Calculated properties

* amorphous InGaZnO4 quenched at 3 K/ps, O atom (bonded to 3 In and 1 Zn; 3.86 Å from the defect) at interstitial H (charge -1; as H on metal; nearest metals Ga at 1.6 Å, Zn at 1.8 Å, Zn at 2.5 Å, Ga at 2.6 Å and Zn at 2.7 Å): r²SCAN (remark: such values missed their lab check; a learned potential made the glass; usually not the lowest form at this charge) nuclear quadrupole coupling constant C_Q of ¹⁷O 2.12 MHz, EFG asymmetry parameter η 0.47
* a-InGaZnO (In:Ga:Zn = 1:3:2), O atom (bonded to 2 Ga and 1 Zn; 3.53 Å from the defect) at interstitial H (charge -1; as a hydroxyl; nearest metals Ga at 2.4 Å, Zn at 2.6 Å, In at 3.0 Å, Ga at 3.1 Å and Zn at 3.3 Å): r²SCAN (remark: such values missed their lab check; a learned potential made the glass; metals trap two of the electrons, and in HSE06 such forms are almost never as stable as charge +1; includes a lasting rearrangement of the glass) nuclear quadrupole coupling constant C_Q of ¹⁷O 5.88 MHz, EFG asymmetry parameter η 0.40
* a-InGaZnO (In:Ga:Zn = 3:1:2), O atom (bonded to 2 In and 1 Ga; 2.82 Å from the defect) at an O vacancy holding two H (charge +2; as one H on metal and a hydroxyl; the missing O was bonded to 4 In; nearest metals In at 2.0 Å, In at 2.2 Å, In at 2.3 Å, In at 2.5 Å and Ga at 3.5 Å): LAK on r²SCAN geometries (remark: such values missed their lab check; a learned potential made the glass; includes a lasting rearrangement of the glass; the sign means little, as η is near 1) nuclear quadrupole coupling constant C_Q of ¹⁷O 3.47 MHz
* a-InGaZnO (In:Ga:Zn = 1:1:2), O atom (bonded to 2 In, 1 Ga and 1 Zn at 2.00 to 2.28 Å), pristine, quenched model 6: r²SCAN with semicore states (remark: such values missed their lab check; a learned potential made the glass) nuclear quadrupole coupling constant C_Q of ¹⁷O 2.34 MHz
* non-crystalline In-Ga oxide of metal composition In:Ga = 2:1, O atom (bonded to 3 In; to 4 In without the defect; 3.70 Å from the defect) at an O vacancy (charge 0; the missing O was bonded to 1 In and 2 Ga; nearest metals In at 1.7 Å, Ga at 1.8 Å, Ga at 2.5 Å, Ga at 3.3 Å and In at 3.4 Å): HSE06 on r²SCAN geometries (remark: such values missed their lab check; a learned potential made the glass; includes a lasting rearrangement of the glass) nuclear quadrupole coupling constant C_Q of ¹⁷O 4.87 MHz